Computed values

crystal; space group; theory; result
Pt7Au intermetallic; Fm-3m; EAM (force field); "shear modulus (VRH average) 52.41 GPa; VRH Young's modulus 147.6 GPa; elastic stiffness constant C11 316.9 GPa; elastic stiffness constant C12 242.0 GPa; elastic stiffness constant C44 65.67 GPa; maximum zone-centre vibrational frequency of the computational cell 159.3 cm-1"
Li4ZrPbO6 (lithium zirconium lead oxide); C2; MACE-MPA-0 (machine-learned potential); "shear modulus (VRH average) 42.97 GPa; VRH Young's modulus 110.4 GPa; maximum zone-centre vibrational frequency of the computational cell 662.6 cm-1; energy of mixing ΔE_mix (reference states: Li2ZrO3 and Li2PbO3, both in space group C2/c) 21.55 meV atom⁻¹; isotropic Poisson ratio (VRH) 0.285; vL (polycrystal) 5.163 km s⁻¹"
Hf2ZrS3Se3; Cm; PET-OMAD-S+D3(BJ) (machine-learned potential); "shear modulus (VRH average) 32.28 GPa; VRH Young's modulus 78.11 GPa"
GaAl2N2As; P21; MACE-MPA-0 (machine-learned potential); "shear modulus (VRH average) 54.47 GPa; VRH Young's modulus 142.6 GPa"